We ran DFT-LDA on IrLi2Br4Cl2 [P-1, no. 2] (remark: doubtful: it includes the strain energy of another functional's geometry) and found that its energy of mixing from Li2IrCl6 and Li2IrBr6 in the R-3 structure is -1.544 meV/atom.